DFT results

| Compound | Method | Remark | Ti-N distance in the transition state (breaking bond) [Å] | Net Bader charge on the adsorbate in the transition state [e] | Zero-point correction to the forward barrier [eV] |
|---|---|---|---|---|---|
| the reaction TiNBr* → TiBr* + N* on N/Ti-terminated TiN(100) | rev-vdW-DF2 | the saddle has no imaginary mode on a rigid slab | 3.59 | -0.51 | -0.01 |